| Compound | System | Functional | Remark | Zr 3d final-state shift relative to the mean line of the defect-free orthorhombic Hf0.5Zr0.5O2 interior [eV] |
|---|---|---|---|---|
| orthorhombic-phase (100) Hf0.5Zr0.5O2 on top of a-SiO2 | Zr atom (bonded to 6 O at 2.01 to 2.29 Å; 2.2 Å from the defect's centre; 3.7 Å into the orthorhombic Hf0.5Zr0.5O2 from the interface) at an O vacancy (charge +1; spin moment 1 μB; 3.0 Å into the orthorhombic Hf0.5Zr0.5O2 from the interface) in a stack | PBEsol ΔSCF on HSE06 geometries | atoms' shifts narrowly missed their lab check; one small model of the interface; the alloy is an ordered stand-in; includes a move of the unpaired electrons, which photoemission may not show | -0.55 |